Task: estimate the r2SCAN+rVV10 result for the etch step (*Si)GeCl3 + *Si-Cl → *Si-*Si + GeCl4(g), where the two that stay were already bonded before the step (GeCl4 leaving, with a neighbour's Cl; once the site has reacted with 2 HCl) on Cl/Si0.5Ge0.5(100)-(2×1) at a coverage of one Cl on each dimer atom (Ge center with bond distances of 2.15, 2.15 and 2.15 Å to Cl and 2.43 Å to Si before reaction, 2.43 Å bond cleaved, 1.22 nm² simulation cell) (remark: includes the strain of a crowded layer; may include the relief of strain in an etched pit; one random arrangement of the alloy).
Answer: ΔZPE (separated products minus reactants) -0.05 eV

Task: estimate the r2SCAN+rVV10 result for the etch step (*Si)2(*SiF)SnF + F2(g) → (*Si)(*SiF)SnF2 + *SiF (F2 breaking the Sn-Si back bond; Sn in place of the reacting Si atom) on Si(100)-2×1 with the dangling bond of every dimer atom saturated by one F (supercell cross-section 1.18 nm²).
Answer: zero-point vibrational energy (ZPVE) contribution to the reaction energy from isolated reactants to product 0.06 eV

Task: estimate the r2SCAN+rVV10 result for the reaction Ta-O + HBr → Ta-Br + H-O of one molecule with one Ta-O bond in a-Ta2O5 (one 1.9 Å bond screened for low saddle-point and product energies, nearest neighbours 5 O for the attacked Ta and 2 Ta for the leaving O, whose bond angle is 147°) (remark: a learned potential made the glass; other bonds change too; the attacked bond doesn't fully break).
Answer: zero-point energy correction to the reaction energy (relative to the free gas and the empty glass) 0.16 eV